Formula & Space group & Case & Method & Remark & Result \\
\hline
Ti2GeO & No. 160 & - & r2SCAN-L & - & density of states within about 0.2 eV of the Fermi energy 0.606 states/eV per atom; average vF 2.660 10⁵ m/s \\
Hf4Co & No. 87 & external pressure of 6 GPa & DFT-LDA & - & density of states within about 0.2 eV of the Fermi energy 1.069 states/eV per atom \\
PdGa & No. 198 & lattice parameters set to PdAl values & DFT (r2SCAN) & - & density of states within about 0.2 eV of the Fermi energy 0.253 states/eV per atom \\
Hf3VC4 & No. 221 & - & HSEsol & - & density of states within about 0.2 eV of the Fermi energy 0.183 states/eV per atom \\
ordered Hf1.5Ti0.5Sn & No. 42 & lattice parameters set to Hf3TiGe2 values & OFR2 & doubtful & density of states within about 0.2 eV of the Fermi energy 0.286 states/eV per atom \\
Sc3ZrCu2 & No. 123 & -1.2% isotropic strain within the (001) plane & LDA (VWN) & - & density of states within about 0.2 eV of the Fermi energy 0.967 states/eV per atom \\
YTaB4 & No. 191 & lattice parameters set to YVB4 values & LDA (VWN)+SOC & - & density of states within about 0.2 eV of the Fermi energy 0.141 states/eV per atom \\
SbAlNP & No. 17 & lattice parameters set to GaAlNP values & DFT-LDA & - & density of states within about 0.2 eV of the Fermi energy 0.164 states/eV per atom \\